formula & theory & work of separation [J/m^2] & shortest nearest-neighbor distance across the interface [Å] & interfacial dipole energy [eV] \\
\hline
La$_2$O$_3$(0001) [P-3m1]/AgCd$_2$GaS$_4$(010) [Pmn2$_1$] interface & r2SCAN+rVV10 & 0.960 & 2.22 & -1.25 \\